When the reaction Ir(hfac)(CO)2(g) + 5/2 O2(g) → Ir(s) + 5/2 CF2O(g) + 2 CO2(g) + 5/2 CO(g) + HF(g) (hfac: hexafluoroacetylacetonate) is calculated with ωB97M-V with measured sublimation enthalpies (remark: this method missed its lab check), the enthalpy of reaction at 298 K is -9.89 eV.